First-principles data

We ran r²SCAN+rVV10 on Ge(111), with one H on each top Ge atom, after adsorbing 14.4 O per nm² (1.25 nm² cell) (remark: a rebuilt layer, which a real surface needn't reach) and found that its ⟨q_Bader⟩ before modification, lifted surface Ge bonded to 4 added O is 0.31 e and its mean Bader charge after the modification, lifted surface Ge bonded to 4 O of the added atoms is 2.49 e. When HF-adsorbed a-InGaZnO4 (3.4 HF/nm², initially bare surface) (surface unit cell of 1.16 nm²) is calculated with r²SCAN+rVV10 (remark: a rebuilt layer, which a real surface needn't reach; one patch of a glass that a learned potential made), the mean net atomic charge (Bader) before modification, surface In that gains 2 added F neighbours is 1.84 e, the post-modification mean Bader charge of surface In bound to 2 added F is 2.04 e, the average backbond length to O before the modification for surface In bound to 2 of the added F (intact backbonds only) is 2.123 Å and the mean In–O back-bond length after modification, intact back bonds of surface In bonded to 2 added F is 2.188 Å. When the clean Ag(111) surface after uptake of 20.8 F atoms/nm² (surface unit cell of 0.86 nm²) is calculated with r²SCAN+rVV10 (remark: a rebuilt layer, which a real surface needn't reach), the mean net atomic charge (Bader) before modification, surface Ag that gains 3 added F neighbours is 0.01 e, the post-modification mean Bader charge of surface Ag bound to 3 added F is 0.35 e, the mean d(Ag–Ag) of intact back bonds, pre-modification, surface Ag receiving 3 added F is 2.881 Å and the average backbond length to Ag after the modification for surface Ag bound to 3 of the added F (intact backbonds only) is 2.866 Å. We ran r²SCAN+rVV10 on fluorinated TiO2(anatase)(001), 4.7 nm⁻² terminal F, loaded with 0.8 nm⁻² HF (surface unit cell of 1.28 nm²) (remark: a rebuilt layer, which a real surface needn't reach) and found that its mean net atomic charge (Bader) before modification, surface Ti that gains 1 added F neighbours is 2.34 e, its post-modification mean Bader charge of surface Ti bound to 1 added F is 2.41 e, its average backbond length to O before the modification for surface Ti bound to 1 of the added F (intact backbonds only) is 1.915 Å and its mean Ti–O back-bond length after modification, intact back bonds of surface Ti bonded to 1 added F is 1.947 Å. When MgO(111) (hydroxylated, initial bridging OH: 13.1 nm⁻², OH replaced by F: 1.1 nm⁻²) (surface unit cell of 0.92 nm²) is calculated with r²SCAN+rVV10, the mean net atomic charge (Bader) before modification, surface Mg that gains 1 added F neighbours is 1.75 e, the post-modification mean Bader charge of surface Mg bound to 1 added F is 1.75 e, the average backbond length to O before the modification for surface Mg bound to 1 of the added F (intact backbonds only) is 2.068 Å and the mean Mg–O back-bond length after modification, intact back bonds of surface Mg bonded to 1 added F is 2.058 Å. When a rearranged form of fluorinated α-Al2O3(1-102), with terminal F and bridging F, after adsorbing 3.3 HF per nm² (surface unit cell of 1.22 nm²) is calculated with r²SCAN+rVV10 (remark: a rebuilt layer, which a real surface needn't reach), the ⟨q_Bader⟩ before modification, lifted surface Al bonded to 1 added F is 2.62 e, the mean Bader charge after the modification, lifted surface Al bonded to 1 F of the added atoms is 2.63 e, the mean length of the intact back bonds to F, O before the modification (lifted surface Al bonded to 1 F of the added atoms) is 1.809 Å and the mean length of the intact back bonds to F, O after the modification (lifted surface Al bonded to 1 F of the added atoms) is 1.817 Å. We ran r²SCAN+rVV10 on the clean Ru(10-10) surface after uptake of 6.5 S atoms/nm² (surface unit cell of 0.92 nm²) (remark: r2SCAN+rVV10's magnetism here may be an artefact) and found that its mean net atomic charge (Bader) before modification, surface Ru that gains 1 added S neighbours is -0.04 e, its post-modification mean Bader charge of surface Ru bound to 1 added S is 0.14 e, its mean d(Ru–Ru) of intact back bonds, pre-modification, surface Ru receiving 1 added S is 2.637 Å and its average backbond length to Ru after the modification for surface Ru bound to 1 of the added S (intact backbonds only) is 2.650 Å. We ran r²SCAN+rVV10 on O-covered cubic TaN(100) at a coverage of 7.8 O atoms/nm², starting from the clean surface (surface unit cell of 0.77 nm²) (remark: a rebuilt layer, which a real surface needn't reach; r2SCAN+rVV10's magnetism here may be an artefact; the starting surface has a lower form) and found that its mean net atomic charge (Bader) before modification, surface Ta that gains 1 added O neighbours is 1.90 e, its post-modification mean Bader charge of surface Ta bound to 1 added O is 2.27 e, its average backbond length to N before the modification for surface Ta bound to 1 of the added O (intact backbonds only) is 2.189 Å and its mean Ta–N back-bond length after modification, intact back bonds of surface Ta bonded to 1 added O is 2.198 Å. We ran r²SCAN+rVV10 on initially bare ZrN(100), after adsorbing 19.1 F per nm² (0.84 nm² cell) (remark: a rebuilt layer, which a real surface needn't reach; the slab may be too thin) and found that its mean net atomic charge (Bader) before modification, surface Zr that gains 2 added F neighbours is 1.99 e, its post-modification mean Bader charge of surface Zr bound to 2 added F is 2.50 e, its average backbond length to N before the modification for surface Zr bound to 2 of the added F (intact backbonds only) is 2.279 Å and its mean Zr–N back-bond length after modification, intact back bonds of surface Zr bonded to 2 added F is 2.261 Å. When initially clean InP(110) after adsorption of 12.2 I atoms per nm² (surface unit cell of 1.47 nm²) is calculated with r²SCAN+rVV10 (remark: a lower structure may exist; a rebuilt layer, which a real surface needn't reach), the ⟨q_Bader⟩ before modification, lifted surface P bonded to 1 added I is -0.82 e, the mean Bader charge after the modification, lifted surface P bonded to 1 I of the added atoms is -0.04 e, the mean intact P–In back-bond length prior to modification for a raised surface P atom that binds 1 added I is 2.509 Å and the average length of the intact P–In back bonds after surface modification (lifted surface P bonded to 1 added I) is 2.604 Å. We ran r²SCAN+rVV10 on initially bare Si(111), with adatoms and rest atoms (2×2), after adsorbing 3.9 HCl per nm² (1.53 nm² cell) (remark: a rebuilt layer, which a real surface needn't reach) and found that its mean net atomic charge (Bader) before modification, surface Si that gains 1 added Cl neighbours is 0.03 e, its post-modification mean Bader charge of surface Si bound to 1 added Cl is 0.63 e, its mean d(Si–Si) of intact back bonds, pre-modification, surface Si receiving 1 added Cl is 2.383 Å and its average backbond length to Si after the modification for surface Si bound to 1 of the added Cl (intact backbonds only) is 2.350 Å. When HBr-adsorbed β-Si3N4(10-10) (6.8 molecules/nm², initially bare) (surface unit cell of 1.32 nm²) is calculated with r²SCAN+rVV10 (remark: a rebuilt layer, which a real surface needn't reach), the mean net atomic charge (Bader) before modification, surface N that gains 1 added H neighbours is -2.32 e, the post-modification mean Bader charge of surface N bound to 1 added H is -2.03 e, the average backbond length to Si before the modification for surface N bound to 1 of the added H (intact backbonds only) is 1.663 Å and the mean N–Si back-bond length after modification, intact back bonds of surface N bonded to 1 added H is 1.704 Å. We ran r²SCAN+rVV10 on initially bare CoSi2(111), ending in a Si-Co-Si trilayer, after adsorbing 3.6 S per nm² (1.10 nm² cell) (remark: a rebuilt layer, which a real surface needn't reach) and found that its mean net atomic charge (Bader) before modification, surface Si that gains 1 added S neighbours is 0.41 e, its post-modification mean Bader charge of surface Si bound to 1 added S is 1.00 e, its average backbond length to Co before the modification for surface Si bound to 1 of the added S (intact backbonds only) is 2.264 Å and its mean Si–Co back-bond length after modification, intact back bonds of surface Si bonded to 1 added S is 2.295 Å. We ran r²SCAN+rVV10 on F-substituted H/4H-SiC(000-1) (one H atop each outermost C, 9.2 H per nm² replaced) (surface unit cell of 0.98 nm²) (remark: a rebuilt layer, which a real surface needn't reach; on the hexagonally stacked one of this polytype's two terraces; this coverage is unstable against its neighbours, or a lower structure was missed) and found that its mean net atomic charge (Bader) before modification, surface Si that gains 1 added F neighbours is 2.91 e, its post-modification mean Bader charge of surface Si bound to 1 added F is 3.03 e, its average backbond length to C before the modification for surface Si bound to 1 of the added F (intact backbonds only) is 1.873 Å and its mean Si–C back-bond length after modification, intact back bonds of surface Si bonded to 1 added F is 1.876 Å. When AlN(10-10), with one F on each top Al and one H on each top N, after replacing 3.2 N per nm² by 3 F each (0.93 nm² cell) is calculated with r²SCAN+rVV10 (remark: a rebuilt layer, which a real surface needn't reach), the ⟨q_Bader⟩ before modification, lifted surface Al bonded to 2 added F is 2.53 e and the mean Bader charge after the modification, lifted surface Al bonded to 2 F of the added atoms is 2.62 e. We ran r²SCAN+rVV10 on α-quartz SiO2(0001) with 9.7 F per nm², after adsorbing 0.7 HF per nm² (1.44 nm² cell) (remark: a rebuilt layer, which a real surface needn't reach) and found that its ⟨q_Bader⟩ before modification, lifted surface O bonded to 1 added H is -1.68 e, its mean Bader charge after the modification, lifted surface O bonded to 1 H of the added atoms is -1.45 e, its mean intact O–Si back-bond length prior to modification for a raised surface O atom that binds 1 added H is 1.611 Å and its average length of the intact O–Si back bonds after surface modification (lifted surface O bonded to 1 added H) is 1.600 Å.